DFT results

AgNa3Te4O14 [C2/m, #12]
functional: SevenNet-0 (machine-learned potential)
isotropic shear modulus μ (Hill approximation): 58.91 GPa
Young's modulus (Voigt–Reuss–Hill average): 145.6 GPa
maximum phonon frequency at Γ (simulation cell): 731.0 cm⁻¹
mixing enthalpy with respect to Imma Ag2Te2O7 and Imma Na2Te2O7: -7.062 meV per atom
Poisson's ratio (Hill): 0.236
aggregate compressional wave velocity VP: 5.700 km s⁻¹

Cu2Na2Rb2SbP [Pm, #6]
functional: PBEsol
isotropic shear modulus μ (Hill approximation): 10.15 GPa
Young's modulus (Voigt–Reuss–Hill average): 26.91 GPa
maximum phonon frequency at Γ (simulation cell): 362.3 cm⁻¹
Poisson's ratio (Hill): 0.325
aggregate compressional wave velocity VP: 3.146 km s⁻¹
polycrystalline shear wave velocity: 1.601 km s⁻¹

Ni2CuFe3Pd [P1, #1]
functional: EAM (force field)
isotropic shear modulus μ (Hill approximation): 37.14 GPa
Young's modulus (Voigt–Reuss–Hill average): 102.5 GPa
maximum phonon frequency at Γ (simulation cell): 257.9 cm⁻¹
Poisson's ratio (Hill): 0.380
aggregate compressional wave velocity VP: 4.630 km s⁻¹
polycrystalline shear wave velocity: 2.035 km s⁻¹

P2Se3 [P21/c, #14]
functional: PET-OMat-S+D3(BJ) (machine-learned potential)
remark: doubtful: it relaxed to a cell whose proportions differ from the given one's by over 8%
isotropic shear modulus μ (Hill approximation): 15.00 GPa
Young's modulus (Voigt–Reuss–Hill average): 35.40 GPa
maximum phonon frequency at Γ (simulation cell): 382.0 cm⁻¹
Poisson's ratio (Hill): 0.180

In2PdMg5 [I4/mmm, #139]
functional: PET-OMAD-S (machine-learned potential)
isotropic shear modulus μ (Hill approximation): 24.51 GPa
Young's modulus (Voigt–Reuss–Hill average): 63.79 GPa
maximum phonon frequency at Γ (simulation cell): 301.0 cm⁻¹
mixing enthalpy with respect to Pm-3m Pd3In and Pm-3m Mg3In: -57.76 meV per atom
Poisson's ratio (Hill): 0.301
aggregate compressional wave velocity VP: 4.245 km s⁻¹

W9V2Nb [Immm, #71]
functional: PET-MAD-S 1.6 (machine-learned potential)
isotropic shear modulus μ (Hill approximation): 104.3 GPa
Young's modulus (Voigt–Reuss–Hill average): 269.0 GPa
Poisson's ratio (Hill): 0.290
aggregate compressional wave velocity VP: 4.651 km s⁻¹
polycrystalline shear wave velocity: 2.531 km s⁻¹
θD from elastic constants: 335.6 K

InSnAu4Sb2Bi4 [Pm, #6]
functional: MACE-MPA-0 (machine-learned potential)
isotropic shear modulus μ (Hill approximation): 5.44 GPa
Young's modulus (Voigt–Reuss–Hill average): 15.77 GPa
maximum phonon frequency at Γ (simulation cell): 119.3 cm⁻¹
mixing enthalpy with respect to R3m InAu2SbBi2 and R3m SnAu2SbBi2: -0.651 meV per atom
Poisson's ratio (Hill): 0.449
aggregate compressional wave velocity VP: 2.376 km s⁻¹

Mg5SrO6 [C2/m, #12]
functional: rigid-ion Morse (force field)
isotropic shear modulus μ (Hill approximation): 72.07 GPa
Young's modulus (Voigt–Reuss–Hill average): 183.5 GPa
maximum phonon frequency at Γ (simulation cell): 662.5 cm⁻¹
Poisson's ratio (Hill): 0.273
aggregate compressional wave velocity VP: 7.692 km s⁻¹
polycrystalline shear wave velocity: 4.296 km s⁻¹

Ni3Pd2Co3 [R3m, #160]
functional: EAM (force field)
isotropic shear modulus μ (Hill approximation): 57.63 GPa
Young's modulus (Voigt–Reuss–Hill average): 154.5 GPa
stiffness matrix element C11: 258.2 GPa
stiffness matrix element C12: 122.6 GPa
stiffness matrix element C13: 103.5 GPa
stiffness matrix element C33: 277.1 GPa

CoIrCaSi2 [I-4m2, #119]
functional: PET-OMat-S (machine-learned potential)
isotropic shear modulus μ (Hill approximation): 81.10 GPa
Young's modulus (Voigt–Reuss–Hill average): 200.5 GPa
stiffness matrix element C11: 235.0 GPa
stiffness matrix element C12: 86.83 GPa
stiffness matrix element C13: 74.41 GPa
stiffness matrix element C33: 202.0 GPa

Zn4RhY [F-43m, #216]
functional: PET-OMat-S (machine-learned potential)
isotropic shear modulus μ (Hill approximation): 49.92 GPa
Young's modulus (Voigt–Reuss–Hill average): 129.6 GPa
stiffness matrix element C11: 173.1 GPa
stiffness matrix element C12: 73.62 GPa
stiffness matrix element C44: 50.04 GPa
Poisson's ratio (Hill): 0.298

Ga4In3P2As5 [Cm, #8]
functional: PBEsol
isotropic shear modulus μ (Hill approximation): 36.68 GPa
Young's modulus (Voigt–Reuss–Hill average): 92.78 GPa
maximum phonon frequency at Γ (simulation cell): 347.1 cm⁻¹
Poisson's ratio (Hill): 0.265
Vickers hardness (empirical model): 5.538 GPa
aggregate compressional wave velocity VP: 4.692 km s⁻¹

LaCN2F [P21/m]
functional: PET-MAD-S 1.6 (machine-learned potential)
isotropic shear modulus μ (Hill approximation): 33.51 GPa
Young's modulus (Voigt–Reuss–Hill average): 88.47 GPa
Poisson's ratio (Hill): 0.320
aggregate compressional wave velocity VP: 5.106 km s⁻¹
polycrystalline shear wave velocity: 2.626 km s⁻¹
θD from elastic constants: 367.5 K

Ni3PtAg5 [Imm2]
functional: SevenNet-l3i5 (machine-learned potential)
isotropic shear modulus μ (Hill approximation): 32.77 GPa
Young's modulus (Voigt–Reuss–Hill average): 90.32 GPa
maximum phonon frequency at Γ (simulation cell): 208.9 cm⁻¹
mixing enthalpy with respect to I4/mmm Ni4Ag5 and I4/mmm Pt4Ag5: -6.858 meV per atom
Poisson's ratio (Hill): 0.378
aggregate compressional wave velocity VP: 3.929 km s⁻¹

Rh5Ti4Sc [P4/mmm, #123]
functional: PET-MAD-S 1.6 (machine-learned potential)
isotropic shear modulus μ (Hill approximation): 41.74 GPa
Young's modulus (Voigt–Reuss–Hill average): 114.9 GPa
stiffness matrix element C11: 201.9 GPa
stiffness matrix element C12: 126.8 GPa
stiffness matrix element C13: 136.3 GPa
stiffness matrix element C33: 193.3 GPa

TlLa2NaSeS3 [Pm, #6]
functional: PET-OMat-S (machine-learned potential)
isotropic shear modulus μ (Hill approximation): 19.34 GPa
Young's modulus (Voigt–Reuss–Hill average): 49.30 GPa
maximum phonon frequency at Γ (simulation cell): 236.0 cm⁻¹
mixing enthalpy with respect to P2/m NaLa2TlSe4 and P2/m NaLa2TlS4: 4.007 meV per atom
Poisson's ratio (Hill): 0.274
aggregate compressional wave velocity VP: 3.572 km s⁻¹